Simulation summary

Task: estimate the GGA-PBEsol result for Al4PAs3 (space group P-4m2, No. 115) (remark: without LO-TO splitting).
Answer: ω_max(Γ) 426 cm-1

Task: estimate the GGA-PBE result for ScGaO3 (space group R3c) (-1% biaxial strain in the (0001) plane).
Answer: ΔE vs. the undeformed cell 2.775 meV/atom and mean biaxial stress (tension positive) -3.823 GPa

Task: estimate the SevenNet-l3i5 (machine-learned potential) result for SrRuSe3 (space group Pm-3m, No. 221).
Answer: mean atomic volume 25.6 A^3/atom

Task: estimate the GGA-PBEsol result for InGaO3 II (under 6 GPa pressure).
Answer: softest optical mode frequency at q = 0 (negative if unstable) 83.98 cm-1, average electronic part of the relative permittivity 4.409 and n_avg (long-wavelength limit, mean over directions) 2.100

Q: What does GGA-PBE give for TiW (space group P4/mmm, No. 123) (remark: doubtful)?
A: The net magnetic moment μ is 0.17 μB/atom.

Task: estimate the MEAM (force field) result for wurtzite AlN (space group P63mc) (+3% uniaxial strain along [11-20], other dimensions held).
Answer: ΔE vs. the undeformed cell 8.438 meV/atom and uniaxial stress σ (positive in tension) 8.088 GPa

Q: What does GGA-PBEsol give for In2SbBi (space group R3m, No. 160) ((0001) biaxial strain, ε = +0.8%)?
A: The ΔE vs. the undeformed cell is 1.040 meV/atom and the mean biaxial stress (tension positive) is 0.568 GPa.

Q: What does r²SCAN give for Ti2PtPdSi4 (space group Pm, No. 6) (under 5 GPa pressure)?
A: The first-shell Pd bond distance (max.) is 2.722 Å and the ΔV/V0 is -3.126 %.

Task: estimate the rigid-ion Morse (force field) result for ZrTi3O8 (space group P1, No. 1) (remark: doubtful).
Answer: mean atomic volume 12.2 A^3/atom

Q: What does r²SCAN give for HfNb7C2N6 (space group Pmm2) (-3.6% biaxial strain in the (100) plane, other dimensions held)?
A: The avg. NN distance rNN is 2.135 Å, the minimum distance from Nb to its nearest neighbors is 2.129 Å and the first-shell Nb bond distance (max.) is 2.213 Å.

Task: estimate the GGA-PBE result for B2 NiTi (space group Pm-3m, No. 221).
Answer: N(E) within ~0.2 eV of EF 1.407 states/eV per atom and avg. Fermi velocity vF 3.359 10⁵ m/s

Q: What does GGA-PBE give for BiRuO3 (space group R3c, No. 161)?
A: The ρ is 9.626 g/cm³, the avg. NN distance rNN is 2.129 Å, the cell parameter a is 5.795 Å, the lattice parameter c is 12.74 Å and the avg. NN distance at the Ru site (6 neighbors) is 2.072 Å.